Calculated properties

crystal  space group  theory  magnetic moment [μB per atom]
V6WAl2  P-31m  DFT (r2SCAN)  0.00
Rh2MnIn intermetallic  P4/mmm, No. 123  DFT (r2SCAN)  1.17
K2MoO2(PO4)  Fmm2, No. 42  r2SCAN+U  0.00
CeU2O7 (cerium uranium oxide)  C2/m, No. 12  r2SCAN+U  0.00
HfZr4TiSi4  P4/m  DFT (r2SCAN)  0.00
Ba3Fe2ScO9  P-3m1  r2SCAN+U  0.47
Ba3Ti2MoO9  C2/m  r2SCAN+U  0.00
TiPtZn intermetallic  P-62m, No. 189  DFT (r2SCAN)  0.17
MnN2O2  P2_1/m, No. 11  r2SCAN+rVV10  0.00
Pu2PoO6  P-3m1, No. 164  DFT (r2SCAN)  0.00
Zr2FeCo2 intermetallic  Immm, No. 71  DFT (r2SCAN)  0.00
C10H13Cl3CoN4  Cc, No. 9  r2SCAN+rVV10  0.10